1. a Ge dangling bond (backed by two O and one Ge) with B in place of the Ge near the interface of GeO2 on Ge(001) (model 2), 1.2 Å into the amorphous GeO2 from interface 1: HSE06 (remark: one site in one model; shallow levels aren't counted) most stable charge state over the full Ge bandgap 0.00 e